When a manganese interstitial defect in zinc-blende GeSi (an ordered alloy, charge +1, spin 2, about C3v symmetry, nucleus: Si with 4 Ge at 2.39 to 2.40 Å, 4.61 Å from the atom with the most spin, mean of 6 alike) is calculated with PBEsol on HSE06 geometries (remark: the isotropic part lacks core polarization), the ²⁹Si Fermi contact term is -2.94 MHz and the ²⁹Si anisotropic hyperfine parameter b (with A∥ = a + 2b) is -0.28 MHz.

When the gold-selenium pair (Au_Si–Se_Si) in diamond cubic silicon (charge +1, spin 1, about C3v symmetry, nucleus: Si with 4 Si at 2.35 to 2.36 Å, 7.71 Å from the atom with the most spin, mean of 6 alike) is calculated with HSE06 (remark: the ground state is unsure; the isotropic part lacks core polarization), the ²⁹Si Fermi contact term is -3.55 MHz and the ²⁹Si anisotropic hyperfine parameter b (with A∥ = a + 2b) is -1.04 MHz.

When the carbon-titanium pair (C_Si–Ti_Si) in 4H-silicon carbide (4H polytype, charge -1, spin 1/2, on the quasi-cubic site of Si and the quasi-cubic site of Si, about C1 symmetry, nucleus: Si with 4 C at 1.83 to 1.90 Å, 3.15 Å from the atom with the most spin) is calculated with DD-PBE0 on HSE06 geometries (remark: rough, as it's sensitive to the k-mesh; the isotropic part lacks core polarization), the ²⁹Si Fermi contact term is -37.4 MHz and the ²⁹Si anisotropic hyperfine parameter b (with A∥ = a + 2b) is -1.11 MHz.

When the fluorine-yttrium pair (F_O–Y_Zr) in ZrSiO4 (zirconium silicate) (I4_1/amd, No. 141) (charge +1, spin 1/2, about C1 symmetry, nucleus: Si with 4 O at 1.62 to 1.66 Å, 3.03 Å from the atom with the most spin) is calculated with DD-PBE0 on HSE06 geometries (remark: the isotropic part lacks core polarization), the ²⁹Si Fermi contact term is 12.3 MHz and the ²⁹Si anisotropic hyperfine parameter b (with A∥ = a + 2b) is -0.54 MHz.

When the silicon-yttrium pair (Si_Al–Y_Al) in alpha-aluminum oxide (charge 0, spin 1/2, about C3 symmetry, nucleus: Si with 3 O at 1.71 Å, part of the defect and with the most spin) is calculated with r2SCAN on HSE06 geometries (remark: this charge is never the stable one; the isotropic part lacks core polarization), the ²⁹Si Fermi contact term is -1851 MHz and the ²⁹Si anisotropic hyperfine parameter b (with A∥ = a + 2b) is -50.2 MHz.

When silicon-site chromium in sinoite (disilicon dinitride oxide) (charge 0, spin 1, about C1 symmetry, nucleus: Si with 1 O at 1.62 Å and 3 N at 1.71 to 1.73 Å, 2.98 Å from the atom with the most spin, mean of 3 alike) is calculated with HSE06 (remark: the isotropic part lacks core polarization), the ²⁹Si Fermi contact term is -9.89 MHz and the ²⁹Si anisotropic hyperfine parameter b (with A∥ = a + 2b) is -0.99 MHz.

When yttrium-site silicon in bixbyite yttria (charge +2, spin 1/2, on the Y site with 6 O at a mean 2.28 Å, about C1 symmetry, nucleus: Si with 4 O at 1.68 to 1.69 Å, part of the defect, 2.97 Å from the atom with the most spin) is calculated with r2SCAN on HSE06 geometries (remark: the isotropic part lacks core polarization), the ²⁹Si Fermi contact term is 3.86 MHz and the ²⁹Si anisotropic hyperfine parameter b (with A∥ = a + 2b) is -0.49 MHz.

When vanadium (V, which isn't a vacancy) on Hf's site in HfSiO4 (I41/amd) (charge -1, spin 1, about Cs symmetry, nucleus: Si with 4 O at 1.62 to 1.63 Å, 2.85 Å from the atom with the most spin) is calculated with HSE06 (remark: the isotropic part lacks core polarization), the ²⁹Si Fermi contact term is -0.92 MHz and the ²⁹Si anisotropic hyperfine parameter b (with A∥ = a + 2b) is -0.67 MHz.

We ran PBEsol on HSE06 geometries on the gallium-phosphorus pair (Ga_Si–P_Si) in quartz (silica) (P3_221, No. 154) (charge +1, spin 1/2, about C1 symmetry, nucleus: Si with 4 O at 1.60 to 1.64 Å, 3.87 Å from the atom with the most spin) (remark: HSE06, which gave the structure, may spread the hole too far; the isotropic part lacks core polarization) and found that its ²⁹Si Fermi contact term is 5.40 MHz and its ²⁹Si anisotropic hyperfine parameter b (with A∥ = a + 2b) is -0.42 MHz.

When silicon-site rhenium in β-silicon nitride (charge 0, spin 1/2, about Cs symmetry, nucleus: Si with 4 N at 1.72 to 1.74 Å, 3.31 Å from the atom with the most spin, mean of 2 alike) is calculated with r2SCAN on HSE06 geometries (remark: the isotropic part lacks core polarization), the ²⁹Si Fermi contact term is -32.1 MHz and the ²⁹Si anisotropic hyperfine parameter b (with A∥ = a + 2b) is -1.92 MHz.

When the germanium-silicon pair (Ge_Al–Si_Al) in wurtzite aluminum nitride (charge -1, spin 1/2, about Cs symmetry, nucleus: Si with 4 N at 1.68 to 1.81 Å, part of the defect, 3.47 Å from the atom with the most spin) is calculated with r2SCAN on HSE06 geometries (remark: this charge is never the stable one; the isotropic part lacks core polarization), the ²⁹Si Fermi contact term is 0.11 MHz and the ²⁹Si anisotropic hyperfine parameter b (with A∥ = a + 2b) is -1.31 MHz.

When the aluminum-silicon pair (Al_Zr–Si_Zr) in monoclinic zirconium dioxide (P2_1/c, No. 14) (charge 0, spin 1/2, about C1 symmetry, nucleus: Si with 4 O at 1.64 to 1.66 Å, part of the defect, 2.89 Å from the atom with the most spin) is calculated with HSE06 (remark: a lower, rearranged state exists; the isotropic part lacks core polarization), the ²⁹Si Fermi contact term is 18.6 MHz and the ²⁹Si anisotropic hyperfine parameter b (with A∥ = a + 2b) is -0.62 MHz.

We ran r2SCAN on HSE06 geometries on Ca on Ga's site next to Si on Ga's site in wurtzite GaN (P63mc) (charge +1, spin 1/2, about C1 symmetry, nucleus: Si with 4 N at 1.73 to 1.80 Å, part of the defect, 5.36 Å from the atom with the most spin) (remark: the isotropic part lacks core polarization) and found that its ²⁹Si Fermi contact term is 0.42 MHz and its ²⁹Si anisotropic hyperfine parameter b (with A∥ = a + 2b) is -0.10 MHz.

When the indium-silicon pair (In_Hf–Si_Hf) in monoclinic hafnia (P2_1/c, No. 14) (charge 0, spin 1/2, about C1 symmetry, nucleus: Si with 5 O at 1.67 to 1.84 Å, part of the defect, 1.73 Å from the atom with the most spin) is calculated with r2SCAN on HSE06 geometries (remark: a lower, rearranged state exists; the isotropic part lacks core polarization), the ²⁹Si Fermi contact term is 20.9 MHz and the ²⁹Si anisotropic hyperfine parameter b (with A∥ = a + 2b) is -0.35 MHz.